{"compound": "RuRhAl2 (110) surface", "space_group": "#123", "system": "slab thickness = 10.5 Å", "method": "PBEsol", "⟨dNN⟩ [Å]": 2.548, "z_max − z_min of the slab's atomic positions [Å]": 8.412, "smallest interatomic separation [Å]": 2.519}